Computed values

Task: estimate the r2SCAN result for hydrogen in an interstitial position next to carbon substituting for oxygen in baddeleyite-type hafnium dioxide (O site, CN = 4 (Hf), d_avg = 2.20 Å, M = 1 μB (q = 0), 0 μB (q = -1), metastable at q = 0) (remark: one charge is never the lowest (negative U); this method missed its lab check).
Answer: transition level above valence band (0/-1) 1.91 eV and transition level below conduction band (0/-1) 2.67 eV